Calculated properties

| Compound | Space group | Case | Functional | Net magnetic moment [μB per atom] |
|---|---|---|---|---|
| IrBa3O6 | C2/m | -1.2% biaxial strain in the (010) plane | PBEsol+SOC | 0.24 |
| RhNi3Pd2 | P4/mmm | on the lattice of RhPt3Pd2 | r2SCAN | 0.77 |